First-principles data

1. SiO2-on-silicon system with (110) substrate orientation, Si atom (bonded to 3 O at 1.62 to 1.65 Å and 1 Si at 2.43 Å; 1.4 Å from the defect's centre; 4.4 Å into the amorphous SiO2 from the interface) at an O vacancy (charge 0; 3.4 Å into the amorphous SiO2 from the interface) in a stack: PBEsol ΔSCF on HSE06 geometries (remark: atoms' shifts narrowly missed their lab check; one small model of the interface; the frozen core made Si's shifts 12% too large in test molecules) core-level Si 2p binding-energy shift (relative to the same atom without the defect) -0.59 eV, initial-state part of the Si 2p shift (relative to the same atom without the defect) -0.11 eV, final-state (screening) part of the Si 2p shift (relative to the same atom without the defect) -0.48 eV
2. SiO2 on the polar faces of 4H-SiC, Si atom (bonded to 3 O at 1.60 to 1.66 Å and 1 C at 2.03 Å; 1.2 Å from the defect's centre; 1.1 Å into the amorphous SiO2 from the interface at the C face (000-1) of 4H-SiC) at an O vacancy (charge 0; 0.7 Å into the amorphous SiO2 from the interface at the C face (000-1) of 4H-SiC) in a stack: r2SCAN ΔSCF on HSE06 geometries (remark: atoms' shifts narrowly missed their lab check; one small model of the interface; the frozen core made Si's shifts 12% too large in test molecules) core-level Si 2p binding-energy shift (relative to the same atom without the defect) -0.33 eV
3. (100)-oriented orthorhombic Hf0.5Zr0.5O2 on amorphous SiO2, Si atom (bonded to 4 O at 1.59 to 1.64 Å; 2.2 Å from the defect's centre; 1.5 Å into the amorphous SiO2 from the interface) at an O vacancy (charge +2; 0.6 Å into the amorphous SiO2 from the interface) in a stack: PBEsol ΔSCF on HSE06 geometries (remark: atoms' shifts narrowly missed their lab check; one small model of the interface; the alloy is an ordered stand-in; includes a wider rearrangement of the stack; atoms move off their sites; the frozen core made Si's shifts 12% too large in test molecules) core-level Si 2p binding-energy shift (relative to the mean line inside the amorphous SiO2 without the defect) 0.03 eV, initial-state part of the Si 2p shift (relative to the mean line inside the amorphous SiO2 without the defect) 0.42 eV, final-state (screening) part of the Si 2p shift (relative to the mean line inside the amorphous SiO2 without the defect) -0.39 eV
4. SiO2/Si3N4 interface, Si atom (bonded to 1 O at 1.64 Å and 3 N at 1.75 to 1.78 Å; 3.6 Å from the defect's centre; 1.6 Å into the amorphous Si3N4 from the interface) at an N vacancy with added Cl (charge +2; 1.9 Å into the amorphous SiO2 from the interface) in a stack: HSE06 ΔSCF (remark: atoms' shifts narrowly missed their lab check; one small model of the interface; atoms move off their sites; the frozen core made Si's shifts 12% too large in test molecules) core-level Si 2p binding-energy shift (relative to the same atom without the defect) 1.40 eV
5. HfO2/SiO2 on Si(001), Si atom (bonded to 4 O at 1.61 to 1.63 Å; 3.0 Å from the defect's centre; 1.1 Å into the amorphous SiO2 from the SiO2/HfO2 interface nearest the channel's upper face) at an O vacancy (charge 0; 0.9 Å into the amorphous SiO2 from the SiO2/HfO2 interface nearest the channel's upper face) in a stack: PBEsol ΔSCF on HSE06 geometries (remark: atoms' shifts narrowly missed their lab check; one small model of the interface; includes a wider rearrangement of the stack; its carriers may lie in a trap of the stack's own; atoms move off their sites; a lower structure may be missing; the frozen core made Si's shifts 12% too large in test molecules; not converged with the cell's size) core-level Si 2p binding-energy shift (relative to the same atom without the defect) 0.18 eV, initial-state part of the Si 2p shift (relative to the same atom without the defect) 0.12 eV
6. epi-Si0.5Ge0.5 on (001) Si with no strain relaxation, Si atom (bonded to 2 Si at 2.36 to 2.50 Å and 1 Ge at 2.40 Å; 2.0 Å from the defect's centre; 3.5 Å into the Si0.5Ge0.5 from the interface) at a Si vacancy (charge 0; 4.9 Å into the Si0.5Ge0.5 from the interface) in a stack: r2SCAN ΔSCF on HSE06 geometries (remark: atoms' shifts narrowly missed their lab check; one small model of the interface; the frozen core made Si's shifts 12% too large in test molecules) core-level Si 2p binding-energy shift (relative to the same atom without the defect) 0.07 eV
7. SiO2/Si0.75Ge0.25(001) system with the in-plane lattice parameter fixed to that of Si, Si atom (bonded to 1 H at 1.48 Å, 2 O at 1.63 to 1.64 Å and 1 Si at 2.36 Å; bonded to the added H; 0.1 Å into the Si0.75Ge0.25 from the interface) at interstitial H (charge 0; spin moment 1 μB; 0.9 Å into the amorphous SiO2 from the interface) in a stack: PBEsol ΔSCF on HSE06 geometries (remark: atoms' shifts narrowly missed their lab check; one small model of the interface; the alloy is an ordered stand-in; the mean of any spin-split line; the frozen core made Si's shifts 12% too large in test molecules) core-level Si 2p binding-energy shift (relative to the mean line inside the Si0.75Ge0.25 without the defect) 1.77 eV
8. HfO2/SiO2 on Si0.75Ge0.25(001) strained to Si, Si atom (bonded to 3 Si at 2.34 to 2.42 Å; 2.3 Å from the defect's centre; 3.1 Å into the Si0.75Ge0.25 from the Si0.75Ge0.25/SiO2 interface at the channel's upper face) at a Si vacancy (charge -1; spin moment 1 μB; 1.7 Å into the Si0.75Ge0.25 from the Si0.75Ge0.25/SiO2 interface at the channel's upper face) in a stack: r2SCAN ΔSCF on HSE06 geometries (remark: atoms' shifts narrowly missed their lab check; one small model of the interface; the alloy is an ordered stand-in; the mean of any spin-split line; atoms move off their sites; includes a move of the unpaired electrons, which photoemission may not show; the frozen core made Si's shifts 12% too large in test molecules) core-level Si 2p binding-energy shift (relative to the mean line inside the Si0.75Ge0.25 without the defect) -0.75 eV
9. amorphous SiO2 on amorphous InGaZnO4 (model 2), Si atom (bonded to 3 O at 1.63 to 1.65 Å and 1 Si at 2.37 Å; 1.4 Å from the defect's centre; 5.6 Å into the amorphous SiO2 from the interface) at an O vacancy (charge 0; 5.7 Å into the amorphous SiO2 from the interface) in a stack: r2SCAN ΔSCF on HSE06 geometries (remark: atoms' shifts narrowly missed their lab check; one small model of the interface; the frozen core made Si's shifts 12% too large in test molecules) core-level Si 2p binding-energy shift (relative to the mean line inside the amorphous SiO2 without the defect) -0.43 eV
10. 4H-SiC, nitrogen-oxygen pair (N_C–O_C), 4H polytype, charge -1, on the C site with 4 Si at 1.89 Å and the C site with 4 Si at 1.88 to 1.90 Å, atom: Si with 1 O at 1.64 Å, 2 C at 1.87 to 1.89 Å and 2 Si at 2.34 to 2.64 Å, 1.6 Å from the defect: r2SCAN ΔSCF (remark: such values missed their lab check; the frozen core may make Si's shifts 10 to 20% too large) core-level Si 2p binding-energy shift (relative to the same site in the perfect crystal) -0.83 eV, core-level Si 2p binding-energy shift (relative to the mean over Si's sites in the perfect crystal) -0.85 eV, initial-state part of the Si 2p shift (relative to the same site in the perfect crystal) -0.65 eV, final-state (screening) part of the Si 2p shift (relative to the same site in the perfect crystal) -0.18 eV